Simulation summary

When Fe4InGaN2 in P-6m2 is calculated with BEEF-vdW, the magnetization M is 0.44 μB per atom.

We ran r²SCAN+D3(BJ) on HfVTi3S10 in No. 156 and found that its magnetization M is 0.07 μB per atom.

We ran HSE on Li5MnPt6 in Immm (spins alternating (001) planes) and found that its magnetization M is 0.00 μB per atom.

We ran BLYP on PtNi4 in No. 87 and found that its magnetization M is 0.56 μB per atom.

We ran r²SCAN on Ti3RuCoCu in No. 139 (+1.5% biaxial strain in the (001) plane, other dimensions held) and found that its magnetization M is 0.07 μB per atom.

We ran r²SCAN+rVV10 on HfMn2Ni9 in No. 123 and found that its magnetization M is 0.94 μB per atom.

We ran DFT-LDA on MnFe5Al6 in No. 123 and found that its magnetization M is 0.40 μB per atom.

When Mo2VSe2Te4 in No. 156 (+1% biaxial strain in the (0001) plane) is calculated with revTPSS, the magnetization M is 0.12 μB per atom.

When Co4Mg3Ge in No. 123 (at 10 GPa) is calculated with HSE, the magnetization M is 0.54 μB per atom.

We ran rMS-RPBEl on ordered Ba1.5Sr0.5Ti2O5 in No. 139 and found that its magnetization M is 0.06 μB per atom.

When MnFe3Al2 in No. 65 (at 8 GPa) is calculated with r²SCAN, the magnetization M is 1.03 μB per atom.

We ran HSE on CoPt4Cu3 in I4/mmm and found that its magnetization M is 0.00 μB per atom.

When SrReF6 in No. 166 (on the lattice of BaReF6) is calculated with TM, the magnetization M is 0.38 μB per atom.

We ran r²SCAN on FeSi-type CrGe and found that its magnetization M is 0.98 μB per atom.

When Cu2CrGeSe4 in No. 31 is calculated with GGA-PBEsol, the magnetization M is 0.50 μB per atom.

When Y2Co5P2 in No. 123 (+1.5% biaxial strain in the (001) plane) is calculated with r²SCAN, the magnetization M is 0.24 μB per atom.

When NbNi in No. 123 (on the lattice of NbPd) is calculated with r²SCAN, the magnetization M is 0.11 μB per atom.

We ran GGA-PBEsol on DyRuNi in No. 74 and found that its magnetization M is 1.63 μB per atom.

When Fe5PtPdNi in Immm is calculated with r²SCAN, the magnetization M is 1.99 μB per atom.

We ran GGA-PBEsol on Sc3Co2Ga in No. 123 (spins alternating (110) planes) and found that its magnetization M is 0.00 μB per atom.

We ran AM05 on Co6PtNi2 in No. 164 and found that its magnetization M is 1.26 μB per atom.

We ran EV93 on NbMoF6 in No. 225 and found that its magnetization M is 0.12 μB per atom.

We ran GGA-PBEsol on ZrVS2 in Pmma (on the lattice of ZrTiS2) and found that its magnetization M is 0.13 μB per atom.

We ran MGGAC on ScWFe in No. 74 and found that its magnetization M is 0.29 μB per atom.

When CoZn in No. 123 is calculated with r²SCAN (remark: doubtful: it relaxed to a cell whose proportions differ from the given one's by over 8%), the magnetization M is 0.81 μB per atom.

We ran rVV10 on CoN2 in Pnnm and found that its magnetization M is 0.17 μB per atom.

When MnIr2Al3 in No. 123 (-3.6% biaxial strain in the (110) plane, other dimensions held) is calculated with optB86b-vdW, the magnetization M is 0.23 μB per atom.

When TlVS2O8 in C2/m is calculated with HSE, the magnetization M is 0.17 μB per atom.

When MnRhCoAl in P-42m is calculated with HSE, the magnetization M is 1.29 μB per atom.

We ran GGA-PBEsol on Rh5Co in P4/mmm (-2% uniaxial strain along [001]) and found that its magnetization M is 0.00 μB per atom.

When Sr2HfMoO6 in No. 225 (on the lattice of Ba2HfMoO6) is calculated with r²SCAN (remark: doubtful: the cells may be in different spin or electronic states, so their differences needn't come from the stated change), the magnetization M is 0.20 μB per atom.

We ran MS0 on NiCr2TiSe6 in No. 146 and found that its magnetization M is 0.40 μB per atom.